monoclinic ordered YSc0.5Al0.5N2 (Cm, monoclinic)
functional: hybrid DFT (HSE06)
calculated electronic band gap: 2.86 eV

ordered NiGe0.5Si0.5, slab cut parallel to the (100) plane, ~9 Å thick, outermost Ge replaced by Pd
functional: DFT (LDA)
electronic density of states near the Fermi level (within about 0.2 eV): 0.489 states/eV per atom

rhombohedral TaMoCN (R3m, rhombohedral), Ge at the C position (Ge_C), 1 out of 7
functional: DFT (PBEsol)
electronic density of states near the Fermi level (within about 0.4 eV): 0.394 states/eV per atom

6H-SiC, N at the C position (N_C) (site 3 of 3), 1 out of 24
functional: PW91
remark: doubtful
total spin magnetic moment of the cell: 0.217 μ_B
largest atomic spin magnetic moment: 0.012 μ_B

In5As2Sb3 (R3m)
functional: PET-MAD-S 1.6 (machine-learned potential)
E_form: -0.27 eV/atom

trigonal Sn2Ge5Si5 (P3m1, trigonal)
functional: hybrid DFT (HSE06)
calculated energy separation between the highest filled and lowest empty states: 0.023 eV

orthorhombic ordered WGe0.5Si1.5(010) surface (Amm2, orthorhombic), slab thickness = 9.2 Å
functional: DFT (PBE)
remark: doubtful
electronic density of states near the Fermi level (within about 0.2 eV): 0.508 states/eV per atom

trigonal ordered CdS0.5Te0.5(11-20) surface (P3m1, trigonal), slab thickness = 6.5 Å
functional: DFT (LDA)
CBM depth below vacuum: 4.12 eV

orthorhombic Ga3PAs2 (Imm2, orthorhombic), Se at the P position (Se_P), 1 out of 5
functional: DFT (PBEsol)
calculated widest band gap in the vicinity of the Fermi level: 0.643 eV
calculated energy separation between the highest filled and lowest empty states: 0.000 eV

SnSSe (P21/m), sheet, 2 layers
functional: PBE+D3(BJ)
cleavage energy: 0.35 J/m^2

SnPtS2Se2, 2D slab
functional: DFT (PBEsol)
remark: doubtful: the average over energy may be far from the value at the Fermi level itself, and can even change the other way
electronic density of states near the Fermi level (within about 0.4 eV): 0.012 states/eV per atom

rhombohedral ordered In0.5Ga0.5As0.5Sb0.5(11-20) surface (R3m, rhombohedral), slab thickness = 8.8 Å
functional: PET-OMat-S (machine-learned potential)
E_surf: 0.29 J/m^2

tetragonal LuNi2B2C(100) surface (I4/mmm, tetragonal), slab thickness = 3.4 Å
functional: DFT (PBEsol)
electronic density of states near the Fermi level (within about 0.2 eV): 0.566 states/eV per atom

orthorhombic HfSnGe2O8 (Cmm2, orthorhombic), neutral H interstitial defect (H_i), 24 atoms/cell
functional: DFT (r2SCAN)
maximum host-atom displacement: 0.307 angstrom

Sn4GeSi4C3 (Cm)
functional: DFT (PBE)
electronic density of states near the Fermi level (within about 0.4 eV): 0.152 states/eV per atom

B1 LiCl(110) surface, slab thickness = 7.2 Å
functional: PBE+D3
CBM depth below vacuum: 1.72 eV